Simulation summary

| Compound | System | Method | Remark | Energy of the 0/-1 transition level relative to the valence-band edge of Si₀.₇₅Ge₀.₂₅ [eV] |
|---|---|---|---|---|
| In on Si's site near the interface of pseudomorphic Si0.75Ge0.25 on Si(001) | 3.4 Å into the Si0.75Ge0.25 from interface 1 | HISS | one site in one model; the same calculation in HSE06 missed its lab check | 0.02 |